Calculated properties

When a surface Mo atom (bonded to 10 Mo, and to Si of the adsorbate; level with the adsorbate-free surface's top heavy atom; one of 4 alike) beside reacted SiBr4 (split into BrSi (on Mo) and 3 × Br (on Mo)) on bare Mo(110) (coverage 0.89 per nm²) is calculated with r2SCAN on r2SCAN+rVV10 geometries (remark: other products may be lower), the initial-state Bader charge of Mo (no core hole) is -0.01 e, the q$_{Bader}$(Mo) with the core hole (hole charge included) is -0.50 e and the range (max − min) of Mo 3d5/2 shifts over like atoms in the initial-state approximation is 0.30 eV.
When a Mo atom (in Cl2MoO; bonded to O and 2 Cl, and to 2 Rh of the surface) of reacted MoOCl4 (split into Cl2MoO (on Rh) and 2 × Cl (on Rh)) on bare Rh(111) surface (surface coverage 1.01 nm⁻²) is calculated with r2SCAN on r2SCAN+rVV10 geometries (remark: other products may be lower), the initial-state Bader charge of Mo (no core hole) is 1.76 e, the q$_{Bader}$(Mo) with the core hole (hole charge included) is 1.31 e and the Bader electrons gained by the adsorbate upon core-hole creation (overestimates the charge transfer) is 1.23.
We ran r2SCAN on r2SCAN+rVV10 geometries on a Mo atom (bonded to 5 Cl, and to O of the surface) of intact adsorbed MoCl5 on α-cristobalite SiO2(101) with 2.4 OSiMe3 and 2.4 OH per nm² (coverage 0.61 per nm²) (remark: one of several forms of this termination) and found that its initial-state Bader charge of Mo (no core hole) is 2.10 e and its Mo atomic spin moment (ground state) is 0.85 μB.
We ran DFT (r2SCAN) on an added Mo atom in TiB2 in P6/mmm (having taken the site of one Ti, which it pushed off) and found that its Bader charge on Mo is 0.86 e, its local magnetic moment on Mo is 0 μB, its relaxation volume is 20.8 Å^3, its minimum Mo-B distance is 2.32 Å and its minimum Mo-Ti distance is 2.45 Å.
When a Mo atom (bonded to 2 O and 2 Cl, and to 2 O of the surface) of intact adsorbed MoO2Cl2 on clean (010) surface of β-Ga$_2$O$_3$ (surface coverage 0.73 nm⁻²) is calculated with r2SCAN on r2SCAN+rVV10 geometries (remark: the surface is metastable, as it has a lower form; at best metastable, as a reacted form is lower), the initial-state Bader charge of Mo (no core hole) is 2.65 e.